Within r²SCAN+rVV10, the (001) surface of Cu2HgSnTe2S2 (C2) is found to have a surface energy of 0.50 J m-2.
BaBe2N2 (I4/mcm) was studied in r²SCAN, where its G equals 64 GPa and its Young's modulus (Y) equals 159 GPa.
The (0001) surface of HgAl4 (R-3m) was studied in the study of adsorption in HSE06 (starting from r²SCAN's structures), where its E_ads(O) from HSE06 equals 3.15 eV.
MgNi2H3 (Cmce) was studied in r²SCAN, where its bulk modulus K equals 128 GPa.
Within r²SCAN, ThMnSi (P4/nmm) is found to have a G of 54 GPa and a Young's modulus (Y) of 135 GPa.
Within r²SCAN+rVV10, GaTaW8Se6S12 (P63/mmc) is found to have a theoretical density of 7.45 g/cm³, a decomposition energy ΔEd (compound minus competing phases) of 43 meV per atom and an E_coh of 5.50 eV per atom.
Within r²SCAN, a neutral Se monovacancy (VSe) in Ba4Mo3Se7 (Fm-3m) is found to have a ΔM_tot per vacancy of 0.00 Bohr magnetons.
Within r²SCAN+rVV10, GeTa2O6 (P-1) is found to have a formation energy of -2.72 eV per atom.
Within r²SCAN+rVV10, Ge11TcTe8Se4 (P3m1) is found to have a maximum magnetic moment on an individual atom of 0.73 Bohr magnetons and a saturation magnetization of 0.02 T.
Hg4SeS3 (P-43m) was studied in HSE, where its average volume per atom equals 26.8 Å³/atom.
Within r²SCAN+rVV10, the (10-10) surface of NiCuIn3 (P3m1) (spin-restricted) is found to have a surface energy of 1.11 J m-2.
SrLaIn2As3 (P3m1) was studied in r²SCAN, where its formation energy equals -1.07 eV per atom.
The (510) surface of Sc4V6C9 (C2/m) was studied in r²SCAN, where its work function equals 3.88 eV.
Within HSE, calcite-type InBO3 (R-3c) is found to have a magnetic moment of 0.00 μ_B/atom.
Within r²SCAN, LaPd3Be2 (P6/mmm) is found to have a bulk modulus K of 130 GPa.
Within r²SCAN, CsAlW2O8 (R-3m) is found to have a theoretical density of 4.58 g/cm³, a decomposition energy ΔEd (compound minus competing phases) of 63 meV per atom and an E_coh of 6.10 eV per atom.